Within hybrid DFT (HSE06), hexagonal CaZnPb (P63mc, no. 186) is found to have a computed band-gap energy of 0.00 eV.
Within HSE03, a tetragonal Ba2AgSbO6(100) slab (I4/m, no. 87) (5.6 Å thick film) is found to have a computed band-gap energy of 1.24 eV.
monoclinic ordered Zn0.5Hg0.5Se0.125S0.125Te0.75 (Cm, no. 8) was studied in SCAN+rVV10, where its computed band-gap energy equals 0.00 eV.
Within hybrid DFT (HSE06), a tetragonal Pb3SeTe2(100) slab (P4/nmm, no. 129) (11.3 Å thick film) is found to have a computed band-gap energy of 1.00 eV.